compound  case  method  effective CN of N  average bond length lav of N [Å]
layered hexagonal (held flat) AlN with Ca on 25% of the cation sites and Sn on 25% of the cation sites  stress-free, one quasi-random Al24Ca12Sn12N48 cell  r²SCAN+rVV10  3.8  2.047
sphalerite-type AlN with Zn and Ge occupying 8.33% and 8.33% of the cation sublattice, respectively  σ = 0, single SQS configuration, Al40Zn4Ge4N48  r²SCAN+rVV10  3.9  1.894